[PBE] anatase HfO2: total energy with respect to the Pca21 structure = -34.60 meV atom⁻¹
[LDA] Se2Zr in P63/mmc: total energy with respect to the Pca21 structure = 56.98 meV atom⁻¹
[LDA] cubic O2Zr in Fm-3m (remark: doubtful: it includes the strain energy of another functional's geometry): total energy with respect to the Pca21 structure = 18.48 meV atom⁻¹